CrMn2Ga (Fm-3m) (+2.4% biaxial strain in the (001) plane, other dimensions held) was studied in r²SCAN (remark: doubtful: the run may have ended in a false, metastable or unconverged electronic or spin state), where its average DOS within approximately ±0.2 eV of the Fermi level equals 0.911 states/eV per atom, its average Fermi velocity equals 3.636 10⁵ m/s, its electron spin polarization in an energy window around EF equals -40.51 %, its largest on-site spin moment equals 3.888 μB, its energy difference ΔE with respect to the unstrained lattice equals 0.899 meV atom⁻¹ and its average in-plane stress (tensile positive) equals -0.868 GPa.

Within LDA, TaNb2W2Mo (Amm2) is found to have an average DOS within approximately ±0.2 eV of the Fermi level of 0.644 states/eV per atom.

MgPt2In (I4/mmm) was studied in LDA, where its average DOS within approximately ±0.2 eV of the Fermi level equals 0.226 states/eV per atom and its average Fermi velocity equals 10.68 10⁵ m/s.

Ti2CN (Cmc21) was studied in r²SCAN (remark: doubtful: the average over energy may be far from the value at the Fermi level itself, and can even change the other way), where its average DOS within approximately ±0.2 eV of the Fermi level equals 0.606 states/eV per atom.